{"formula": "Na2Fe3F8", "sg": "R3m", "xc": "GGA-PBE", "density [g/cm3]": 3.54, "decomposition energy ΔEd (compound minus competing phases) [meV per atom]": 52, "E_coh per atom [eV/atom]": 4.20}
{"formula": "tetragonal VCuCl4", "sg": "No. 82", "xc": "GGA-PBE", "density [g/cm3]": 2.43, "decomposition energy ΔEd (compound minus competing phases) [meV per atom]": 48, "E_coh per atom [eV/atom]": 3.41}